{"compound": "Y6S3Te2Se4", "space_group": "P1", "method": "HSE06+D3(BJ)", "calculated band gap [eV]": 2.50}
{"compound": "LaIrAs2", "system": "film, in (11-20) orientation,, thickness t ≈ 10 Å (ordered-cell indices)", "method": "PBEsol+SOC", "calculated band gap [eV]": 0.00}
{"compound": "double perovskite Ca2NiWO6", "method": "r2SCAN", "calculated band gap [eV]": 2.22}
{"compound": "Hf5Ru3", "space_group": "P4/mmm", "system": "Au substituting for Ru (site 1 of 2), 1 in 12", "method": "PET-OMAD-S (machine-learned potential)", "substitution energy [eV]": 0.32}
{"compound": "Ti2Pd5Cu", "space_group": "I4/mmm", "method": "PBEsol", "calculated band gap [eV]": 0.00}
{"compound": "Mn2FePdCo2", "space_group": "P4mm", "method": "r2SCAN", "magnetic moment [μB/atom]": 2.33}
{"compound": "PtPd6Au", "space_group": "P4/mmm", "system": "Ni_Pt, 1 of 4 replaced", "method": "r2SCAN+rVV10", "density of states within about 0.4 eV of the Fermi level [states/eV per atom]": 1.200, "spin polarisation near the Fermi level [%]": -32.62, "net spin moment of the cell [μB]": 10.76, "largest spin moment on one atom [μB]": 1.221}
{"compound": "Ti5Sb", "space_group": "Cmmm", "method": "r2SCAN", "volume [Å³/atom]": 17.7}
{"compound": "MgSnF6(11-20) surface", "space_group": "R-3", "system": "5.3 Å slab", "method": "PBEsol", "remark": "doubtful: the cells may differ in a second way, such as a distortion that only some of them made, so their differences needn't come from the stated change", "ionization potential [eV]": 9.89}
{"compound": "In4Al3AsSb6", "space_group": "P1", "system": "neutral v_Sb (site 2 of 6), relative to the pure elements, supercell of 28 atoms", "method": "PET-OMat-S (machine-learned potential)", "formation energy [eV]": 2.46}
{"compound": "ZrCrGe(10-10) surface", "space_group": "P-62m", "system": "17.5 Å slab", "method": "PBEsol", "surface energy [J/m2]": 2.50}
{"compound": "delafossite CuGaO2", "space_group": "R-3m", "system": "Au_Ga, x_Au = 25%", "method": "HSE06", "lattice constant c [Å]": 17.07, "mean distance from the doped site to its 6 nearest neighbours [Å]": 2.189, "change in volume per atom [%]": 7.104}
{"compound": "SrAgIn(10-10) surface", "space_group": "P-62m", "system": "13.5 Å slab", "method": "r2SCAN+SOC", "density of states within about 0.2 eV of the Fermi level [states/eV per atom]": 0.568}
{"compound": "Rb2NbBr2I4", "space_group": "C2/m", "method": "vdW-DF", "remark": "doubtful: a missing or small moment may come from starting with too little spin, or none", "density of states within about 0.2 eV of the Fermi level [states/eV per atom]": 1.130}
{"compound": "Ca2MgInO", "space_group": "P4/mmm", "method": "LDA", "volume [Å³/atom]": 19.5}
{"compound": "Rb3NiO2", "space_group": "P41212", "system": "neutral v_Rb (12-fold site), relative to the pure elements, supercell of 24 atoms", "method": "r2SCAN", "formation energy [eV]": 0.48}
{"compound": "Sc2PdAg(110) surface", "space_group": "P4/mmm", "system": "9.4 Å slab", "method": "HSE06", "density of states within about 0.2 eV of the Fermi level [states/eV per atom]": 0.615}
{"compound": "Ga2AsSb", "space_group": "P21", "system": "neutral Ga vacancy (next to 3 As, 2 Ga and 1 Sb), 32-atom cell", "method": "r2SCAN", "density of states within about 0.4 eV of the Fermi level [states/eV per atom]": 0.350}
{"compound": "TaPt2S3Se3", "space_group": "Cm", "method": "r2SCAN+D3(BJ)", "volume [Å³/atom]": 20.6}
{"compound": "Ta3V2CN4", "space_group": "P-6m2", "system": "neutral C_N (next to 6 Ta), supercell of 40 atoms", "method": "r2SCAN+SOC", "density of states within about 0.4 eV of the Fermi level [states/eV per atom]": 0.436}
{"compound": "Ca2MgTe2S", "space_group": "Immm", "method": "SevenNet-0 (machine-learned potential)", "remark": "doubtful: the cell and its end members may not have kept one structure", "energy of mixing from Ca2MgS3 and Ca2MgTe3 in the Immm structure [meV/atom]": 35.83}
{"compound": "In5Al2P4Sb3", "space_group": "Cm", "system": "neutral Sb_In (site 1 of 5), relative to the pure elements, supercell of 42 atoms", "method": "TM", "remark": "doubtful: it includes the strain energy of another functional's geometry", "formation energy [eV]": 1.31}
{"compound": "YNi2SiP", "space_group": "I4mm", "method": "MACE-MPA-0 (machine-learned potential)", "lowest optical phonon at the zone centre (negative if imaginary) [cm⁻¹]": 126.5}
{"compound": "BeSiSb2(110) surface", "space_group": "I-42d", "system": "12.3 Å slab", "method": "LDA", "remark": "doubtful: it includes the strain energy of another functional's geometry", "surface energy [J/m2]": 0.92}